Calculated properties

compound, symmetry, theory, bulk modulus [GPa]
WRu₃, "I4/mmm, No. 139", DFT (PBEsol), 338
GeSi₇, "Cmm2, No. 35", PET-OMAD-S (machine-learned potential), 79
Sr₂IrRuFe₂Si₄, "C222, No. 21", DFT (PBEsol), 95
LaRhPdAu, Pmmm, DFT (PBEsol), 137